Calculated properties

Calculations on Pd8GeP2 in No. 12 with r2SCAN yield an ε″ (interband, 0.5 eV) of 52, an ε″ (interband, 0.75 eV) of 30, an ε″ (interband, 1 eV) of 28, an ε″ (interband, 1.25 eV) of 26, an ε″ (interband, 1.5 eV) of 22 and an ε″ (interband, 2 eV) of 19.
Calculations on Zr9In2Sn in No. 123 with r2SCAN yield an ε″ (interband, 0.5 eV) of 79, an ε″ (interband, 0.75 eV) of 64, an ε″ (interband, 1 eV) of 47, an ε″ (interband, 1.25 eV) of 37, an ε″ (interband, 1.5 eV) of 29 and an ε″ (interband, 2 eV) of 20.